First-principles data

[DFT-r2SCAN] ScNb5 in Cmmm: permittivity at 633 nm (ε1) = -7.7, permittivity at 633 nm (ε2) = 16
[DFT-r2SCAN] La2Pt8Si in Amm2: permittivity at 633 nm (ε1) = -6.0, permittivity at 633 nm (ε2) = 25
[DFT-r2SCAN] ScNi3Ge2 in #194: permittivity at 633 nm (ε1) = -3.7, permittivity at 633 nm (ε2) = 14
[DFT-r2SCAN] MgZr3Cu4 in I4/mmm: permittivity at 633 nm (ε1) = 0.64, permittivity at 633 nm (ε2) = 13
[DFT-r2SCAN] Y5Ir2Ag2 in #64: permittivity at 633 nm (ε1) = -5.3, permittivity at 633 nm (ε2) = 19
[DFT-r2SCAN] La3Cu4Sb4O2 in #139: permittivity at 633 nm (ε1) = 1.0, permittivity at 633 nm (ε2) = 15
[DFT-r2SCAN] Zr6RuIn in #148: permittivity at 633 nm (ε1) = -0.96, permittivity at 633 nm (ε2) = 25
[DFT-r2SCAN] Cu2AuGa2 in #12: permittivity at 633 nm (ε1) = -15, permittivity at 633 nm (ε2) = 19
[DFT-r2SCAN] V6Mo5Si in #71: permittivity at 633 nm (ε1) = -2.5, permittivity at 633 nm (ε2) = 32
[DFT-r2SCAN] Ca2Pd3CuSn4 in #115: permittivity at 633 nm (ε1) = -11, permittivity at 633 nm (ε2) = 8.9
[DFT-r2SCAN] Ba2Sr3Al9 in R-3m: permittivity at 633 nm (ε1) = 2.4, permittivity at 633 nm (ε2) = 22
[DFT-r2SCAN] ScIr2Ga2 in P4/mbm: permittivity at 633 nm (ε1) = -2.4, permittivity at 633 nm (ε2) = 14
[DFT-r2SCAN] La2AgAu3Zn4 in #115: permittivity at 633 nm (ε1) = -9.2, permittivity at 633 nm (ε2) = 12
[DFT-r2SCAN] Ca4CuAg in #15: permittivity at 633 nm (ε1) = -11, permittivity at 633 nm (ε2) = 6.4
[DFT-r2SCAN] Sc2Rh5GeB2 in #127: permittivity at 633 nm (ε1) = 7.0, permittivity at 633 nm (ε2) = 19
[DFT-r2SCAN] Y6Ge2Se3S in #12: permittivity at 633 nm (ε1) = 4.6, permittivity at 633 nm (ε2) = 8.3
[DFT-r2SCAN] Pd8Ga2Sn in #71: permittivity at 633 nm (ε1) = -7.3, permittivity at 633 nm (ε2) = 22
[DFT-r2SCAN] Zr2Ni4Al3 in Cmce: permittivity at 633 nm (ε1) = -3.3, permittivity at 633 nm (ε2) = 21
[DFT-r2SCAN] YPt3Ga2 in #194: permittivity at 633 nm (ε1) = -3.8, permittivity at 633 nm (ε2) = 8.7
[DFT-r2SCAN] MgNiCu2 in #123: permittivity at 633 nm (ε1) = -6.2, permittivity at 633 nm (ε2) = 19
[DFT-r2SCAN] Ca2CoIr3 in #166: permittivity at 633 nm (ε1) = -8.9, permittivity at 633 nm (ε2) = 26
[DFT-r2SCAN] Y3GaS2 in Immm: permittivity at 633 nm (ε1) = 0.96, permittivity at 633 nm (ε2) = 11
[DFT-r2SCAN] AgPdSnSe4 in #74: permittivity at 633 nm (ε1) = 4.3, permittivity at 633 nm (ε2) = 9.7
[DFT-r2SCAN] NiRh5Ga6 in C2/m: permittivity at 633 nm (ε1) = 1.5, permittivity at 633 nm (ε2) = 13